DFT results

Task: estimate the PBE+D3(BJ) result for NbSSe (R3m).
Answer: atomic volume 19.7 A^3/atom